DFT results

rev-vdW-DF2 predicts that an ordered monolayer of the alkyne C8H6 (R-C≡CH → RCC* + ½ H2, R = phenyl) on bare Ni(111) (4.81 molecules per nm², 2 per cell) (remark: not checked against measurements; uncertain by about 0.2 μB) has a change in the ferromagnetic slab's spin moment on coating of -1.4 μB per molecule.

optB88-vdW on rev-vdW-DF2 geometries predicts that an ordered monolayer of the carboxylic acid C7HF5O2 (R-COOH → RCOO* + ½ H2, R = pentafluorophenyl) on bare Co(0001) substrate (3.81 molecules/nm², 2 per cell) (remark: not checked against measurements; uncertain by about 0.2 μB) has a change in the ferromagnetic slab's spin moment on coating of -0.1 μB per molecule.